DFT results

Calculations on an unsupported 3.15-nm-thick nanosheet with (100) faces, made of OsAl (Pm-3m, #221) (21-atomic-layer slab, Al termination on both surfaces, 300 K, current ∥ [010]) with RPBE on rescaled r2SCAN geometries (remark: not checked against measurements) yield a conductance per unit width in the ballistic limit of 45.2 G₀/nm, a Sharvin conductance per unit cross section G_Sh/A of 1.10 ×10¹⁵ S/m², a (G_bal/A)/(G_bal/A)_bulk of 0.892 and a fraction of bulk conductivity at the same constant scattering time of 0.814.

With PBEsol on HSE06 geometries, we obtain for Ge on Si's site next to S on O's site in α-quartz SiO2 (P3221) (charge +1, spin 1/2, about C1 symmetry, nucleus: Ge with 3 O at 1.70 to 1.72 Å and 1 S at 2.25 Å, part of the defect, 2.25 Å from the atom with the most spin) a nuclear quadrupole coupling constant C_Q of ⁷³Ge of -35.6 MHz and a local spin population from Voronoi analysis of -0.002 electrons.

Calculations on Nb on Mg's site in MgZn7Se8 (F-43m) (an ordered alloy, in the growth that favours it most, with chemical potentials relative to the elements of -0.35 eV for Nb and -1.41 eV for Mg) with r2SCAN with HSE06 band edges (remark: not checked against measurements) yield a defect formation energy at the valence band maximum (q = +2) of -0.43 eV, a defect formation energy at the valence band maximum (q = +1) of 0.21 eV, a defect formation energy at the valence band maximum (q = 0) of 2.63 eV and an E_form (E_F at midgap) of 1.46 eV.

With DFT (r2SCAN), we obtain for an In atom (neighbours O at 2.09, 2.12, 2.15, 2.18, 2.32 and 2.36 Å; nearest metal In at 2.99 Å; 4.01 Å from the defect) at an O vacancy with one H 3.0 Å away (charge 0; as H on metal; the missing O was bonded to 2 In, 1 Ga and 1 Zn; the metals nearest to the vacant site are In at 1.9 Å, In at 2.0 Å, In at 2.6 Å, In at 2.9 Å and In at 3.4 Å) in amorphous phase of In-Ga-Zn-O with 2:3:1 cation stoichiometry (remark: not checked against measurements; a learned potential made the glass; the structure isn't a minimum in HSE06; this method's Ga and In couplings were 30 to 70% too small in two measured radicals; the isotropic part lacks core polarization; this form is never the stable one in HSE06) a ¹¹⁵In Fermi contact hyperfine coupling of 66.9 MHz, a ¹¹⁵In hyperfine interaction along the principal axis of weakest coupling of 66.2 MHz, a middle eigenvalue of the In-115 hyperfine matrix (ordered by magnitude) of 66.6 MHz and an A_max(¹¹⁵In) (hyperfine principal value of largest magnitude) of 67.9 MHz.

Calculations on the reaction MoBr4* → MoBr3* + Br* on Si-terminated Mo3Si(110) precovered with 7.4 Cl per nm² (1.35 nm² cell) with harmonic transition-state theory on rev-vdW-DF2 (remark: this method missed its lab check on clean surfaces' barriers; the layer rearranges into a higher form than its reference, and a lower one may exist; any barrier to entering the layer is left out; may be too fast, as any rise to the separated fragments isn't counted) yield a log10 of the reactive sticking coefficient at 300 °C, neglecting site blocking by the layer of -1.7.

With DFT (r2SCAN), we obtain for a Ga atom (bonded to 5 O; to 6 O without the defect; 3.91 Å from the defect) at interstitial H (charge +1; as a hydroxyl; nearest metals Ga at 2.5 Å, Ga at 2.5 Å, Ga at 3.3 Å, Zn at 3.4 Å and Ga at 3.5 Å) in amorphous phase of In-Ga-Zn-O with 1:3:2 cation stoichiometry (remark: not checked against measurements; a learned potential made the glass; without the cell's charged background, about 0.2 eV higher per unit of positive charge; with the core hole its sign may differ) a Ga 1s XPS binding energy shift (initial-state approximation) referenced to the mean of all Ga sites in the defect-free film of 0.29 eV and an initial-state Ga 1s core-level binding energy shift relative to the same atom in the defect-free structure of 0.25 eV.

With r2SCAN with spin–orbit coupling, we obtain for Lu7Pd2Te2 (Imm2, #44) (r2SCAN-relaxed structure, a < c < b) a Sharvin conductance per unit area through the (111) plane of 0.412 ×10¹⁵ S/m².

With PBE0-D3(BJ)//ωB97X-D3(BJ), we obtain for gaseous Mo(N(CH3)2)3(NH2NH) a ΔE_ST (triplet minus singlet) of 21.6 kJ mol⁻¹.

With HSE06 on r2SCAN geometries, we obtain for an O atom (bonded to 1 In, 1 Ga and 2 Zn; 2.84 Å from the defect) at an O vacancy (charge 0; the missing O was bonded to 3 In and 1 Zn; nearest metals In at 1.9 Å, Zn at 2.3 Å, In at 2.4 Å, In at 2.5 Å and Zn at 2.8 Å) in amorphous In-Ga-Zn oxide (In:Ga:Zn = 2:1:3) (remark: such values missed their lab check; a learned potential made the glass; it may ionize in a larger cell) a ¹⁷O C_Q of -2.33 MHz.

With DFT (r2SCAN), we obtain for H diffusion along the Σ9 (221)[1-10] symmetric tilt grain boundary in fcc Ir (remark: this method missed its lab check) an interstitial H migration energy along [1-10] of 0.20 eV and an interstitial H migration energy along [11-4] of 0.94 eV.

Calculations on an O atom (neighbours Zn at 2.13 Å (which has 4 O), In at 2.16 Å (5 O), In at 2.16 Å (4 O), In at 2.28 Å (5 O); 2.83 Å from the defect) at an O vacancy (charge +2; the missing O was bonded to 3 In; nearest metals In at 2.2 Å, In at 2.3 Å, In at 2.4 Å, Zn at 2.8 Å and Ga at 3.4 Å) in amorphous InGaZnO4 quenched at 3 K/ps with r2SCAN with half a core hole (remark: such values missed their lab check; a learned potential made the glass; includes a lasting rearrangement of the glass) yield an O K-edge XANES onset shift (same atom, with defect minus without) of -0.33 eV and a shift in the center of gravity of the O K-edge absorption relative to the same atom without the defect of -0.26 eV.

Calculations on CH3OH adsorbed on Mo(321) precovered with 5.4 I per nm² (1.11 nm² cell) with RPBE//rev-vdW-DF2 (remark: the same calculation in rev-vdW-DF2 missed its lab check on clean surfaces) yield an adsorption energy E_ads (negative = bound) of 0.42 eV and an adsorption energy relative to that on the clean surface (positive = destabilized) of 0.87 eV.